Calculated properties

NaAlPO₄F [C2/c, no. 15], Si_P, 1 in 4 | MS1 | net spin magnetisation per cell 1 μ_B | maximum local spin moment 0.354 μ_B
MgZn₇S₄Se₄ [P3m1, no. 156], Liᵢ[0], 48-atom cell, from the pure elements | r2SCAN+D3(BJ) (remark: doubtful: it includes the strain energy of another functional's geometry) | defect formation enthalpy ΔH_f 0.89 eV